First-principles data

LDA gives Co3Mn3LiP4 (space group P-6m2, no. 187) (remark: the magnetic order is undecided) a largest atomic moment of 0.91 μB, a magnetisation of 0.06 T, a size of the spin polarisation at Fermi level of 1 % and a lead of parallel spins over the best other order of -15 meV per magnetic atom. r2SCAN gives Cu2SnS4 (space group I-4) (remark: the magnetic order is undecided) a largest atomic moment of 0.16 μB, a magnetisation of 0.06 T, a size of the spin polarisation at Fermi level of 6 % and a lead of parallel spins over the best other order of 1.8 meV per magnetic atom. r2SCAN+U predicts that Ac2CoNiO6 (space group R-3, no. 148) has a largest atomic moment of 1.53 μB and a magnetisation of 0.29 T. r2SCAN+U gives CaNiSi2O6 (space group C2/c) a largest atomic moment of 1.73 μB, a magnetisation of 0.00 T and a lead of parallel spins over the best other order of -2 meV per magnetic atom.